H adatom on the Mo(110) surface with an initial CO areal density of 7.1 nm⁻², 1.12 nm² surface supercell; RPBE//rev-vdW-DF2 (remark: the same calculation in rev-vdW-DF2 missed its lab check on clean surfaces); reaction energy of formation from gaseous H2 -0.43 eV; adsorption energy relative to that on the clean surface (positive = destabilized) 0.15 eV
a-InGaZnO4 (cooled at 270 K/ps) with interstitial F, site of a threefold-coordinated fluoride anion at charge -1, F bound to Zn at 2.09 Å and In at 2.17 and 2.23 Å, EF at the bottom of the conduction band, with respect to ½F2; HISS (remark: a learned potential made the glass; not checked against measurements; one site in one model; includes a lasting rearrangement of the glass); formation energy in charge state -1 -4.35 eV